Computed values

compound  case  functional  remark  shortest Zr–O bond length [Å]  max. Zr-O bond distance [Å]  Zr–H bond length [Å]
hydroxylated monoclinic ZrO2(-111), with 4.5 bridging OH per nm²  surface Zr atom (bonded to 7 O and H; 1.2 Å below the adsorbate-free surface's top heavy atom) beside intact adsorbed SiH2(NEt2)2, coverage 0.75 per nm²  r2SCAN+rVV10  a bond of the surface opens  2.10  2.38  2.15